DFT results

Crystal	Symmetry	System	Method	Remark	Result
SnHgCu₂S₂Te₂	C2	neutral Cu self-interstitial, 32-atom cell, from the pure elements	r2SCAN meta-GGA	-	formation energy E_f 1.3 eV
Zn₆AuPt₂(100) surface	C2/m	8.1 Å film	r2SCAN meta-GGA	-	N(E) within ~0.2 eV of EF 0.326 states/eV per atom
SnSrS₂(100) surface	P2₁/m	8.4 Å film	GGA-PBEsol	-	surface energy γ 0.5 J/m2
HgBaNaSb	F-43m	neutral Na-on-Ba antisite, 32-atom cell, from the pure elements	GGA-PBEsol	-	formation energy E_f 1.7 eV
CaHOAt	C2/m	(010) surface, 10.4 Å film	r2SCAN meta-GGA	-	surface energy γ 0.3 J/m2
TlCuF3	I4/mcm	(100) surface, 8.9 Å film	HSE12s	doubtful: it includes the strain energy of another functional's geometry	surface energy γ 0.2 J/m2
RhKSe₂(10-10) surface	P-3m1	9.9 Å film	optB88-vdW	-	ionization potential 3.9 eV
AlTi₃Rh₆Ir₆	Fmm2	-	GGA-PBEsol	-	mean atomic volume 14 Å³/atom